According to r²SCAN+D3(BJ)-ATM, a sheet of NbSnS4 (P2/m) (3 layers) has a cleavage energy of 0.29 J/m².
According to PET-OMat-S+D3(BJ) (machine-learned potential), a free-standing 2D crystal of BiSbTe3 (R3m, No. 160) (2 monolayers) has a cleavage energy of 0.40 J/m².
At the LDA level, a free-standing 2D crystal of BiSbSTe2 (R3m, No. 160) (2 monolayers) shows a cleavage energy of 0.38 J/m².
According to rev-vdW-DF2, a free-standing 2D crystal of PbSe (Cmcm, No. 63) (3 monolayers) has a cleavage energy of 0.45 J/m².
At the r²SCAN+rVV10 level, a free-standing 2D crystal of r-BN (2 monolayers) shows a cleavage energy of 0.40 J/m².
At the SevenNet-0+D3(BJ) (machine-learned potential) level, a free-standing 2D crystal of WSeS (C2/m, No. 12) (2 monolayers) shows a cleavage energy of 0.51 J/m².
At the PBE+D3(BJ) level, a free-standing 2D crystal of HfSSe (P3m1, No. 156) (2 monolayers) shows a cleavage energy of 0.43 J/m².
According to r²SCAN+rVV10, a free-standing 2D crystal of InTe (P63/mmc, No. 194) (2 monolayers) has a cleavage energy of 0.23 J/m².
At the PET-OMAD-S+D3(BJ) (machine-learned potential) level, a free-standing 2D crystal of orthorhombic Bi2Se3 (number of layers: 1) (remark: doubtful: it relaxed to a cell whose proportions differ from the given one's by over 8%) shows a cleavage energy of 0.94 J/m².
At the PBE+D3(BJ) level, a free-standing 2D crystal of W2S3Te (Pmn21, No. 31) (number of layers: 1) shows a cleavage energy of 0.59 J/m².
According to LDA, a sheet of MnI2 (P-3m1) (1 layer) (remark: not the ground state) has a cleavage energy of 0.14 J/m².
According to PBE+D3(BJ), a free-standing 2D crystal of Ga3Se2S (Cm, No. 8) (2 monolayers) has a cleavage energy of 0.32 J/m².